Calculations on Sc2BiAlO6 [R3] with DFT-PBE yield a V/N of 11.8 Å^3/atom. With PET-MAD-S 1.6 (machine-learned potential), we obtain for ZnHgSeTe [P3m1] a V/N of 29.0 Å^3/atom.